gallia, (100) film, ~12 Å thick | hybrid DFT (HSE06) | calculated band gap 3.78 eV
paraguanajuatite (bismuth triselenide), sheet, layer count 1 | r2SCAN+rVV10 | conduction band minimum below the vacuum level 5.00 eV
Li2Si (space group #166) | MS2 | density of states within about 0.4 eV of the Fermi energy 0.190 states/eV per atom
SnPb3Ge4 (space group #121) | DFT (r2SCAN) | density of states within about 0.4 eV of the Fermi energy 0.122 states/eV per atom
CoNi2Si6 (space group Immm), As substituting for Si (next to 2 Co and 2 Ni), 1 in 24 | DFT (r2SCAN) | substitutional energy 1.24 eV
In3NPAs (space group P3m1), (11-20) surface, 4.0 Å film | DFT-PBE | E_vac − E_VBM 5.28 eV
alpha-silver difluoride, sheet, layer count 1 | rev-vdW-DF2 | cleavage energy E_cl 0.54 J/m^2
ZnGeCl6, neutral Ge-on-Zn antisite in a sheet, 32-atom cell, from the pure elements | WC | E_form 1.20 eV